- monoclinic Pt<sub>3</sub>SSe<sub>3</sub>Te<sub>2</sub> (Cm): rMS-RPBEl electronic density of states near the Fermi level (within about 0.2 eV) 0.287 states/eV per atom
- monoclinic AgGe<sub>2</sub>Te<sub>3</sub> (C2/c): CHGNet 0.3.0 (machine-learned potential) volume per atom 26.6 Å^3/atom
- MgCd3Po4 (P-43m): LAK (remark: doubtful: it includes the strain energy of another functional's geometry) formation energy from the elements -0.48 eV atom⁻¹
- tetragonal Y<sub>2</sub>W (I4/mmm), at 8 GPa: HSE06 electronic density of states near the Fermi level (within about 0.2 eV) 1.143 states/eV per atom, average band velocity magnitude at E<sub>F</sub> 3.772 10⁵ m/s
- orthorhombic In<sub>2</sub>S<sub>2</sub>Te (Immm), on the lattice of Sc2S2Te: r2SCAN electronic density of states near the Fermi level (within about 0.2 eV) 0.105 states/eV per atom
- cubic YReCo<sub>4</sub> (F-43m): MACE-MPA-0 (machine-learned potential) (remark: without LO-TO splitting) ω<sub>max</sub>(Γ) 263 cm-1
- Ba4Mg3Zn (P4/mmm): HSE06 incompressibility 17 GPa
- tetragonal Al<sub>6</sub>VCrMn<sub>8</sub> (I4/mmm): PET-OMat-S (machine-learned potential) volume per atom 12.4 Å^3/atom
- trigonal ZrSi<sub>4</sub>C<sub>5</sub> (P3m1): HSE12 theoretical smallest valence-to-conduction band gap at the same k-point 1.935 eV
- HfZrPd12In2 (I4/mmm): PBEsol single-crystal elastic constant C33 243.1 GPa, single-crystal elastic constant C44 98.48 GPa, ν (Hill average) 0.323, aggregate compressional wave velocity V<sub>P</sub> 4.889 km/s, polycrystalline transverse sound velocity 2.502 km/s, Debye temperature (elastic) 333.9 K
- orthorhombic UWB<sub>4</sub> (Cmmm): PBEsol unit-cell parameter a 7.313 angstrom, unit-cell parameter b 9.327 angstrom, c-axis length 3.605 angstrom, ρ 12.56 g/cm^3, ⟨d<sub>NN</sub>⟩ 1.983 angstrom, shortest U nearest-neighbour distance 2.645 angstrom
- monoclinic C<sub>14</sub>H<sub>12</sub>F<sub>4</sub>Br<sub>2</sub>N<sub>2</sub> (P2<sub>1</sub>/c): HSE06+D3 ρ 1.923 g/cm^3, ⟨d<sub>NN</sub>⟩ 1.253 angstrom, unit-cell parameter a 10.75 angstrom, unit-cell parameter b 5.498 angstrom, average Br-site bond length (first coordination sphere) 1.866 angstrom
- tetragonal MgPdAu<sub>6</sub> (I4/mmm): PET-OMat-S (machine-learned potential) incompressibility 124 GPa
- orthorhombic FeB<sub>4</sub> (Pnnm), -1.5% biaxial strain in the (001) plane: r2SCAN+rVV10 electronic density of states near the Fermi level (within about 0.2 eV) 0.332 states/eV per atom
- triclinic Gd<sub>2</sub>Co<sub>2</sub>B<sub>3</sub>C (P1), at 6 GPa: HSEsol electronic density of states near the Fermi level (within about 0.2 eV) 0.270 states/eV per atom, spin polarization ratio near the Fermi energy 11.80 %, largest local spin magnetic moment μ<sub>spin</sub> 7.022 μB
- tetragonal Fe<sub>3</sub>Co<sub>4</sub>Ge (P4/mmm): AM05 (remark: doubtful: it includes the strain energy of another functional's geometry) formation energy from the elements -0.10 eV atom⁻¹